The (Ca_Ga–Si_Ga) defect complex in GaN (gallium nitride) (charge +1, spin 1/2, about C1 symmetry, nucleus: Ga with 4 N at 1.92 to 1.96 Å, 1.96 Å from the atom with the most spin) was studied in DD-PBE0 on HSE06 geometries, where its ⁶⁹Ga nuclear quadrupole coupling eQV_zz/h equals 20.4 MHz and its N↑ − N↓ in the atom's Voronoi cell equals -0.007 electrons.